rev-vdW-DF2 on r2SCAN+rVV10 geometries predicts that the reaction Si-O + H2O → Si-OH + H-O of one molecule with one Si-O bond in La<sub>2</sub>Si<sub>2</sub>O<sub>7</sub> in non-crystalline form (at one 1.59 Å bond of the attacked SiO4 unit, selected for low transition-state energy, the leaving O bound to 1 Si and 2 La at 105° and 141° from the bond) (remark: not checked against measurements; a learned potential made the glass; other bonds change too; the search is unsure in glasses with a metal) has a ΔE(free molecule + empty glass → pre-reaction complex) of -0.52 eV.
r2SCAN+rVV10 gives the reaction Si-CH3 + HF → Si-F + CH4 of one molecule with one Si-CH3 bond in hydrogenated amorphous silicon carbonitride (SiCN:H) with 39% H (modelled as Si36N22C28H54) (at one 1.86 Å bond picked as typical, with the attacked Si bonded to 3 N and 1 C, and the leaving C to 3 H and 1 Si at angles of 109°, 112° and 113° to the bond) (remark: not checked against measurements; the glass is a bond-switching model) a ΔE(free molecule + empty glass → pre-reaction complex) of -0.52 eV.
rev-vdW-DF2 on r2SCAN+rVV10 geometries predicts that the reaction Si-O + HF → Si-F + H-O of one molecule with one Si-O bond in borophosphosilicate glass with three B and two P to 14 Si (modelled as Si28B6P4O75) (at one 1.62 Å bond picked as typical, with the attacked Si bonded to 4 O, and the leaving O to 2 Si at an angle of 143° to the bond) (remark: not checked against measurements; the glass is a bond-switching model) has a ΔE(free molecule + empty glass → pre-reaction complex) of -0.17 eV.
PBE0-D3(BJ) on r2SCAN+rVV10 geometries predicts that the reaction Si-N + H2 → Si-H + H-N of one molecule with one Si-N bond in H-containing amorphous SiOCN (11 at.% H, simulated as Si<sub>40</sub>O<sub>40</sub>N<sub>18</sub>C<sub>10</sub>H<sub>14</sub>) (at one 1.74 Å bond picked for a low transition state, with the attacked Si bonded to 1 O, 1 N and 2 C, and the leaving N to 1 H and 2 Si at angles of 113° and 121° to the bond) (remark: not checked against measurements; the glass is a bond-switching model) has a ΔE(free molecule + empty glass → pre-reaction complex) of -0.15 eV.